DFT results

## In2Ga3P4Sb (R3m), -4.5% uniaxial strain along [11-20], other dimensions held
r²SCAN results
energy relative to the unstrained cell: 21.36 meV/atom
uniaxial stress, positive in tension: -6.450 GPa

## rock salt mercury(II) selenide (Fm3̄m)
rSCAN results
density of states within about 0.2 eV of the Fermi level: 0.485 states/eV per atom
mean Fermi velocity: 5.912 10⁵ m/s

## orthorhombic SnTi₃, -4.5% biaxial strain in (001), no Poisson relaxation
r²SCAN results
density of states within about 0.2 eV of the Fermi level: 0.777 states/eV per atom
energy relative to the unstrained cell: 75.48 meV/atom
mean in-plane stress, positive in tension: -16.85 GPa

## rhombohedral NbHf₃S₈ (R3̄m)
r2SCAN+D3(BJ) results
density of states within about 0.4 eV of the Fermi level: 0.321 states/eV per atom

## rhombohedral elemental sulfur
rev-vdW-DF2 results
computed band gap: 1.8 eV
experiment: S (Fddd): band gap = 2.5 eV

## orthorhombic GeSc₂S₄ (Cmme)
r²SCAN results
energy of formation: -1.5 eV per atom

## wolframite-type gallium orthoniobate
GW (G0W0 from r2SCAN) results
computed smallest direct gap: 4.807 eV

## trigonal Ga₂Mg₂S₅ (P3̄m1), ε_biax = -1% in the (0001) plane
r2SCAN+D3(BJ) results
volume: 19 Å³ per atom

## monoclinic InTlK₄Cl₆ (C2/m), ε_biax = +0.5% in the (010) plane
HSE06 results
longest distance from Cl to its first shell of neighbours: 3.251 Å
strain normal to the (010) plane: -0.432 %

## WNi3 (P63/mmc), +1.2% biaxial strain in the (11-20) plane
MEAM (force field) results
volume: 12 Å³ per atom

## trigonal InSe₂ (P3̄m1)
r²SCAN results
volume: 24 Å³ per atom

## orthorhombic YLa₃Ca₂O₈ (Amm2)
GGA-PBEsol results
remark: doubtful
hole mass (harmonic mean over directions): 1.168 m_e

## hexagonal Pb₂V (P6₂22)
HSE06 results
remark: not the ground state
density of states within about 0.2 eV of the Fermi level: 0.415 states/eV per atom
spin polarisation near the Fermi level: -1.48 %
largest spin moment on one atom: 3.272 μB

## tetragonal Pt₆VNb (P4/mmm)
MVS results
net moment: 0.3 μB per atom

## monoclinic BST 50/50 (BaSrTi₂O₆) (Cm)
MACE-MPA-0 (machine-learned potential) results
volume: 13 Å³ per atom

## CrC (Fm-3m), -1% biaxial strain in the (001) plane
MACE-MPA-0 (machine-learned potential) results
lowest optical phonon at the zone centre (negative if imaginary): 145.2 cm⁻¹